HSE06-D3(BJ)//r²SCAN+rVV10 run on (101) face of α-cristobalite (SiO₂) bearing 4.9 single silanols (≡Si–OH) per square nanometre, reaction O-H* + Si(OMe)4 + MeNH2 → O-Si(OMe)3* + MeOH + MeNH2 (first ligand exchange), simulation cell of area 1.63 nm² (remark: not checked against measurements) finished: coadsorption energy of the two molecules before reaction (negative when bound) = -1.91 eV, reaction energy from separated reactants to separated products = -0.81 eV, reaction energy from separated reactants to separated products at the most favorable site found = -0.98 eV, ΔE_rxn from separated reactants to products still adsorbed on the surface = -2.30 eV, desorption energy of both gaseous products = 1.48 eV
HSE06-D3(BJ)//r²SCAN+rVV10 with a ωB97M-V cluster correction run on H-terminated Si(110) (one H per surface Si atom), etch step (*Si)(*SiH)2SiF + HF(g) + H2O(g) → (*Si)(*SiH)SiF2 + *SiH2 + H2O(g) (HF breaking the Si-Si chain bond, with H2O as the proton's relay), in-plane cell area of 1.25 nm² (remark: not checked against measurements) finished: coadsorption energy E_coads of both reactant molecules (negative = bound) = -0.76 eV, reaction energy from separated reactants to separated products = -0.44 eV, E(adsorbed products) − E(separated reactants) = -0.62 eV, energy required to desorb the volatile reaction product = 0.18 eV
HSE06-D3(BJ)//r²SCAN+rVV10 run on β-Si₃N₄(0001) surface with 6.0 NH₂ and 6.0 NH groups per nm², etch step (*N)2(*NH)Si(NH2) + HF(g) + H2O(g) → (*N)2(*NH)SiF + H2O(g) + NH3(g) (HF replacing NH2, with H2O as the proton's relay), cell area 1.50 nm² (remark: not checked against measurements) finished: coadsorption energy of the two molecules before reaction (negative = bound) = -1.37 eV, reaction energy from the separated reactants to the separated products = -0.89 eV, reaction energy to the adsorbed products, referenced to the separated reactants, excluding desorption = -1.76 eV, total desorption energy of both gaseous products = 0.86 eV
r²SCAN+rVV10 run on Ge(111) with one F on each top Ge atom, etch step (*Ge)3GeF + H2O(g) + H2O(g) → (*Ge)3Ge(OH) + HF(g) + H2O(g) (H2O replacing F, with a second H2O as the proton's relay), cell area 1.25 nm² (remark: not checked against measurements) finished: coadsorption energy of the two molecules before reaction (negative = bound) = -1.29 eV, reaction energy from the separated reactants to the separated products = 0.14 eV, reaction energy to the adsorbed products, referenced to the separated reactants, excluding desorption = -1.18 eV, total desorption energy of both gaseous products = 1.32 eV
rev-vdW-DF2//r²SCAN+rVV10 run on GaN(10-10), with one NH2 on each top Ga and one H on each top N, reaction N-GaMe2* + NH3 + NH3 → N-GaMe(NH2)* + CH4 + NH3 (co-reactant's ligand exchange; following N-H* + GaMe3 → N-GaMe2* + CH4; the grafted Ga is bonded to one N and one NH2 of the surface), 0.99 nm² cell (remark: not checked against measurements) finished: coadsorption energy of the two molecules before reaction (negative when bound) = -0.86 eV, reaction energy from separated reactants to separated products = -0.10 eV, reaction energy from separated reactants to separated products at the most favorable site found = -0.74 eV, ΔE_rxn from separated reactants to products still adsorbed on the surface = -0.75 eV, desorption energy of both gaseous products = 0.64 eV